{"compound": "COOH adsorbed on the MeCp-precovered Ru(0001) surface (1.9 MeCp/nm²)", "system": "A = 1.59 nm²", "method": "RPBE//rev-vdW-DF2", "remark": "the same calculation in rev-vdW-DF2 missed its lab check on clean surfaces", "formation energy (gas-phase references: H2O, CH4, H2) [eV]": 1.93}